Simulation summary

We ran PBE0-D3(BJ)/SMD//B3LYP-D4 on H3PO4(aq) cleavage of Si-O in Si(CF3)(OH)2-OSiH3, a model cluster for a low-k film or a monolayer of silane (with 3 extra explicit water molecules and 1 M etchant, via an associative route) (remark: this method missed its lab check; in ωB97M-V/SMD it lies below a neighboring minimum, so is no barrier from that side) and found that its TS2 free energy referenced to the free reactants (H-transfer step, T = 25 °C) is 36.0 kJ mol⁻¹.

We ran LC-ωPBE-D3(BJ)/SMD//B3LYP-D4 on the rupture of the Si–N linkage upon HF2⁻ attack on SiF3–NHSiF3 (a molecular model of silicon nitride) in aqueous media (with 3 extra explicit water molecules and 1 M etchant, via an associative route) (remark: this method missed its lab check; in ωB97M-V/SMD it lies below a neighboring minimum, so is no barrier from that side) and found that its Gibbs free energy of TS2 (2 H transfers) relative to the separated reactants at 25 °C is -25.0 kJ mol⁻¹.